DFT results

NaHf2Ta4Bi2 (space group Amm2) / DFT-r2SCAN / calculated bandgap 0.00 eV
TmPtAs (space group P-6m2), (10-11) surface plane, sites: 1 / RPA, on RPBE's structures / RPA adsorption energy of H -0.52 eV
W3Al (space group P4/mmm), (103) surface plane / DFT-r2SCAN / surface energy σ 2.79 J m⁻²
Y2(CN2)3 (space group C2/m), He interstitial defect (He_{i}) / DFT-r2SCAN / He binding energy (one added atom) -0.06 eV / relaxation volume of one He interstitial 1.6 Å3 / change in total magnetic moment of the cell on adding one He atom 0.00 Bohr magnetons
Na2Y2BiTe2 (space group P-3m1) / r2SCAN+rVV10 / volume per atom 30.2 Å³ per atom
Ge2MoN4 (space group Imma) / DFT-r2SCAN / net spin moment 0.00 μB/atom
ZrNi4Cu (space group F-43m) / DFT-r2SCAN / ρ_calc 8.73 g cm⁻³ / formation energy with respect to competing phases -38 meV atom⁻¹ / E_coh per atom 5.04 eV per atom / DOS at the Fermi level 0.59 per eV per atom
CaCu2SnSe4 (space group I-4), (121) surface plane / DFT-r2SCAN (remark: may be polar) / surface energy σ 0.41 J m⁻²